{"formula": "α-cristobalite SiO2(101) surface with 4.9 single silanol groups per nm²", "case": "N atom (in C4H12NO3Si; bonded to 2 C and Si; accepting an H bond from O) of the adsorbed product of the step O-SiMe2(NMe2)* + O3 → O-SiMe2(NMeCH2-OOOH)* (earlier: SiMe2(NMe2)2 binds at O-H and loses NMe2 as HNMe2), coverage = 0.61/nm2", "xc": "PBEsol ΔSCF on r2SCAN+rVV10 geometries", "remark": "not checked against measurements; the product may have lower forms", "core-level N 1s binding-energy shift (relative to N bonded to 2 C and Si in gaseous SiMe2(NMe2)2) [eV]": 1.06}